| Compound | Space group | Case | Functional | Remark | Result |
|---|---|---|---|---|---|
| C1 Cu1 Hf3 | Cmcm | (110) facet, 9.5 Å thin film | HSE | - | calculated band-gap energy 0.00 eV |
| scheelite-type LiBiF4 | - | - | HSE03 | - | calculated minimum direct energy gap 6.301 eV |
| Se2 Te1 | - | neutral Te vacancy in a sheet, 36-atom supercell | SG4 | - | workfunction 5.54 eV |
| Cu6 Ni1 Pt1 | C2/m | (010) facet, 3.6 Å thin film | r²SCAN | - | surface energy per unit area 1.88 J m-2 |
| Ag3 Pt2 | P42/m | (110) facet, 8.9 Å thin film | GGA-PBEsol | - | mean density of states in a window of roughly ±0.2 eV centred on E_F 0.590 states/eV per atom |
| MgLa2PtO6 | P21/c | Ca substituting for Mg, 1 in 4 | HSE | - | calculated widest DOS gap near the Fermi level E_F 3.735 eV; calculated HOMO-LUMO energy gap ΔE_HL 3.735 eV |
| Al1 In5 P1 Sb5 | P1 | neutral In vacancy (site 5 of 5), pure-element reservoirs, 36-atom supercell | SevenNet-l3i5 (machine-learned potential) | - | defect formation energy 0.88 eV |
| ordered Mo0.75W0.25Te2 | Pm | - | PET-MAD-S 1.6 (machine-learned potential) | doubtful: it includes the strain energy of another functional's geometry | formation energy from the elements -0.25 eV/atom |
| Al8 Ir1 Rh2 | P1 | neutral Al vacancy (site 4 of 8), 33-atom supercell | r²SCAN | - | mean radial shift ⟨Δr⟩ of the defect's first neighbours (negative if inward) -0.060 Å; largest host-atom relaxation distance 0.373 Å |
| Cu1 La1 Mg1 | P-62m | (10-10) facet, 13.2 Å thin film | r²SCAN | - | ⟨d_NN⟩ 2.873 Å; extent of the slab's atomic coordinates along the surface normal 12.15 Å; closest atom–atom distance 2.684 Å |
| Sn1 Te1 | P-3m1 | neutral Sn vacancy, 36-atom supercell | r2SCAN+SOC | - | mean density of states in a window of roughly ±0.4 eV centred on E_F 0.231 states/eV per atom |
| Hf3S5Te | P3m1 | - | OFR2 | doubtful | mean density of states in a window of roughly ±0.4 eV centred on E_F 0.191 states/eV per atom |
| Ba1 Ni1 P3 Pt1 | P21/c | - | PET-OMat-S (machine-learned potential) | - | formation energy from the elements -0.75 eV/atom |
| Ca1 Ge6 Ni4 | I-42m | (001) facet, 13.1 Å thin film | HSE | - | workfunction 4.41 eV |
| Ga6 Hf10 N1 | P-31m | (11-20) facet, 7.9 Å thin film | HSE | - | calculated band-gap energy 0.00 eV |
| HgZn3STe3 | P3m1 | (11-20) surface, 4.2 Å film | r²SCAN | - | electron affinity 3.12 eV |
| SrAuCuSi2 | I-4m2 | (100) surface, 8.5 Å film | r2SCAN+SOC | - | workfunction 3.89 eV |
| CuSiAsS | R3m | (11-20) surface, 3.8 Å film | HSE | - | electron affinity 3.83 eV |
| Co1 Ga1 Ru1 Ta1 | F-43m | (110) facet, 6.4 Å thin film | HISS | - | magnetic moment per atom 0.25 Bohr magnetons per atom |
| Ag1 Br4 Cs2 Li1 | P4mm | - | M11 | - | strong-absorption onset (α = 10 μm⁻¹) 9.406 eV; R(589 nm) 4.527 %; n(589 nm) 1.540; 589 nm extinction coefficient 0.000; n(193 nm) 1.635; 193 nm extinction coefficient 0.000 |
| Ir1 P2 | P21/c | Fe at the Ir position, 1-in-12 replacement | SevenNet-l3i5 (machine-learned potential) | - | ΔE_sub 0.49 eV |
| F2 O6 P2 Ti1 | P-3 | Si at the P position, 1-in-6 replacement | r2SCAN+D3(BJ) | doubtful: the moment doesn't fit the electron count, so bands are partly filled on this k-mesh | net spin magnetization integrated over the cell 0.776 μB; largest single-site spin moment (m_max) 0.047 μB |
| AlBiSe | P21/m | sheet, 1 layer | GAM | doubtful: it includes the strain energy of another functional's geometry | formation energy from the elements 0.04 eV/atom |
| In1 Na2 Rh1 Se4 | P2/m | - | HSE | - | excess enthalpy over a mechanical mixture of R-3m NaRhSe2 and R-3m NaInSe2 20.15 meV/atom |
| Al4 Mo1 | Cm | Ag at the Mo position (11-fold site), 1-in-6 replacement | r²SCAN | - | mean density of states in a window of roughly ±0.4 eV centred on E_F 0.237 states/eV per atom |
| H6 Hf1 K2 | P-62m | (10-10) facet, 10.9 Å thin film | r²SCAN | - | electron affinity 0.32 eV |
| Al2 O9 Sr3 Ti1 | P-3m1 | - | r²SCAN | - | mean density of states in a window of roughly ±0.4 eV centred on E_F 0.554 states/eV per atom |
| K1 Na2 Se4 V1 | - | (100) slab, ca. 11 Å thick, in the ordered crystal's own setting, outermost Se sites occupied by S | r²SCAN | - | IP 5.79 eV |
| Hf1 Ir3 Y2 | P4/mmm | neutral Ir vacancy (12-fold site), pure-element reservoirs, 24-atom supercell | vdW-DF-cx | doubtful: it includes the strain energy of another functional's geometry | defect formation energy 1.59 eV |
| PdAu7 | Fm-3m | Cd substituting for Pd, 1 in 4 | GGA-PBEsol | - | mean density of states in a window of roughly ±0.4 eV centred on E_F 0.300 states/eV per atom |
| Nb2Co | - | (101) film, about 10 Å thick | SG4 | - | mean density of states in a window of roughly ±0.2 eV centred on E_F 1.153 states/eV per atom |
| Ca1 Cr2 O8 Sr1 | I-4m2 | (100) facet, 11.1 Å thin film | HSE | - | surface energy per unit area 0.26 J m-2 |